First-principles data

crystal; case; functional; remark; isotropic hyperfine parameter a(⁶⁹Ga) [MHz]; ⁶⁹Ga anisotropic hyperfine parameter b (A∥ = a + 2b) [MHz]
hexagonal GaN; (Fe_Ga–N_i) defect complex, charge 0, spin 2, about Cs symmetry, nucleus: Ga with 4 N at 1.94 to 1.96 Å, 3.16 Å from the atom with the most spin, mean of 2 alike; DD-PBE0 on HSE06 geometries; the isotropic part lacks core polarization; 9.62; 1.00